r2SCAN + SOC run on TlCu2TaS4 (Ama2) finished: intrinsic S at T = 900 K (DOS scattering model) = -215 μV/K